Calculated properties

crystal & symmetry & case & functional & remark & result \\
\hline
Ba$_{4}$Nb$_{2}$O$_{9}$ & No. 176 & La replacing Ba (site 3 of 3), 1/8 substitution & LDA & doubtful: it includes the strain energy of another functional's geometry & substitution energy -0.60 eV \\
SnGe$_{2}$SeTe$_{2}$ & No. 8 & neutral Ge-on-Sn antisite defect, 24-atom host supercell & r2SCAN & - & mean radial displacement of the defect's first coordination shell (positive outward) -0.077 Å; displacement d$_{max}$ of the most displaced host atom 0.121 Å \\
ordered In$_{2}$S$_{2.5}$Se$_{0.5}$ & No. 5 & neutral S-on-Se antisite defect, 40-atom simulation cell, with respect to the elemental phases & r2SCAN & - & formation energy E$_{f}$ -0.23 eV \\
γ-aluminum trihydride & - & (010) surface plane, 11.0-Å-thick slab & revPBE+D3(BJ) & - & EA 2.89 eV \\
Na2Te & Fm-3m & neutral Li interstitial, 24-atom cell, Te-rich & PBEsol & - & formation energy E$_{f}$ 0.73 eV \\
Rb$_{3}$CuO$_{2}$ & No. 14 & neutral H interstitial, 24-atom host supercell & LDA & doubtful & total magnetization of the cell 0.166 μ_B; maximum local spin moment 0.007 μ_B \\
rock-salt NbC & Fm-3m & neutral O interstitial, 32-atom cell, from the pure elements & MACE-MPA-0 (machine-learned potential) & - & formation energy E$_{f}$ 2.10 eV \\
WCr$_{2}$P$_{3}$ & No. 187 & - & r2SCAN & - & electronic density of states near the Fermi level (within about 0.2 eV) 0.519 states/eV per atom \\